DFT results

Within HSE06 hybrid DFT, an O vacancy near the SiO2 interface on the polar faces of 4H-SiC (model 3) (2.7 Å from interface 1 on the amorphous SiO2 side, Si-face (0001) 4H-SiC/SiO2 interface, bonded to 2 Si atoms) (remark: one site in one model; a metastable level; this method missed its lab check; includes rebonding) is found to have a ΔQ (+1/0) of 9.1 amu^½ Å.